PBEsol ΔSCF on r²SCAN+rVV10 geometries run on bare (110)-oriented molybdenum surface, C atom (bonded to 2 H and C, and to 3 Mo of the surface) of intact adsorbed (2,4-dimethylpentadienyl)(ethylcyclopentadienyl)ruthenium, areal coverage of 0.89 per square nanometer (remark: its lab check passed, but had no case like this; partly dissociated, with a bond stretched by over 18%) finished: C 1s core-level binding energy (CLBE, Fermi-level reference, aligned to one measured peak) = 284.51 eV